Calculations on Ag2Au (space group R-3m) with revPBE yield a formation energy per atom of 0.0 eV per atom.